Task: estimate the DFT (PBEsol) result for the (11-20) surface of Zn2RbCsP2 [P-3m1] (8.1 Å slab).
Answer: VBM depth below vacuum 3.41 eV

Task: estimate the N12 result for the (11-20) surface of RbGaSbH [P3m1] (10.9 Å film).
Answer: VBM depth below vacuum 3.63 eV

Q: What does HSE06@PBE give for a sheet of BiSb3Se4Te2 [Cm] (thickness of 3 layers) (remark: doubtful)?
A: The VBM depth below vacuum is 5.58 eV.

Task: estimate the DFT-LDA result for a sheet of Ga5InSe2S4 [Cm] (thickness of 2 layers) (remark: doubtful).
Answer: VBM depth below vacuum 6.15 eV

Task: estimate the DFT (PBEsol) result for Se substituting for S (next to 2 Cu and 2 Zr) in a sheet of Cu2ZrS3 (1 in 18).
Answer: VBM depth below vacuum 5.27 eV

Task: estimate the DFT (PBEsol) result for the (10-10) surface of AgLaCs2I6 [P-3m1] (14.5 Å slab).
Answer: VBM depth below vacuum 5.10 eV

Task: estimate the r2SCAN meta-GGA result for the (100) surface of AgKSe [P4/nmm] (13.3 Å slab).
Answer: VBM depth below vacuum 3.66 eV

Q: What does r2SCAN meta-GGA give for the (110) surface of PdSrTe [I41md] (14.1 Å slab)?
A: The VBM depth below vacuum is 3.74 eV.

Task: estimate the HSE06 hybrid DFT result for a sheet of WO2Cl2.
Answer: VBM depth below vacuum 8.98 eV

Q: What does DFT (PBEsol) give for the (100) surface of Cd2MgO3 [Cmc21] (5.3 Å slab)?
A: The VBM depth below vacuum is 5.71 eV.

Task: estimate the r2SCAN+SOC result for a sheet of SnZrS4 [Pmn21] (1L).
Answer: VBM depth below vacuum 6.89 eV

Task: estimate the r2SCAN meta-GGA result for the (110) surface of CoFeTi2Sb2 [I-42d] (4.1 Å slab).
Answer: VBM depth below vacuum 4.09 eV

Task: estimate the TM result for the (100) surface of TaZrScO6 [P42nm] (4.8 Å slab).
Answer: VBM depth below vacuum 7.68 eV

Task: estimate the r2SCAN+D3(BJ) result for a sheet of ErSCl [Pmmn] (1L).
Answer: VBM depth below vacuum 6.83 eV

Q: What does HSE06 hybrid DFT give for the (100) surface of GaInAg2Te4 [I-42m] (12.5 Å slab)?
A: The VBM depth below vacuum is 5.06 eV.

Task: estimate the r2SCAN+rVV10 result for a sheet of PtSSe [R-3m] (thickness of 2 layers).
Answer: VBM depth below vacuum 6.44 eV